At the optB88-vdW//rev-vdW-DF2 level, Ni(CH3CH(CH2)CH3)(tmeda)Cl adsorbed on Al/Ni-terminated NiAl(110) (tmeda: tetramethylethylenediamine) (remark: the same calculation in rev-vdW-DF2 missed its lab check) shows a formation energy (against Ni(s), CH4(g), NH3(g), HCl(g) and H2(g)) of 6.55 eV.

According to transition-state theory on rev-vdW-DF2//r2SCAN+rVV10, the etch step *MoCl3 + *Cl → MoCl4(g) (the Mo is an adatom, and takes Cl from the terrace) on Mo(110) bearing 5.4 terrace Cl per nm² (1.12 nm² supercell) (remark: not checked against measurements; a structure isn't fully relaxed; its electronic state is in doubt; the products lie above the transition state) has a log10 of the rate constant of crossing the barrier in s⁻¹ (25 °C) of 9.4, a log10 of the rate constant of crossing the barrier in s⁻¹ (250 °C) of 10.6 and a log10 of the rate constant of crossing the barrier in s⁻¹ (600 °C) of 11.3.

At the RPBE-D3//r2SCAN+rVV10 level, acetylacetone (enol) adsorbed on α-quartz SiO2(0001) with 9.7 geminal silanols per nm² (associative (non-dissociative) adsorption at 0.70 nm⁻²) (remark: the same calculation in r2SCAN+rVV10 missed its lab check) shows an adsorption energy (negative if bound) of -0.51 eV.

According to PBE0-D3(BJ), gaseous Nb(OH)5 has a shortest Nb-O distance (centre to ligand) of 1.885 Å, a longest Nb-O distance (centre to ligand) of 1.946 Å, an intrinsic atomic orbital charge on the central Nb of 1.90 e and a Bader charge on the central Nb of 2.92 e.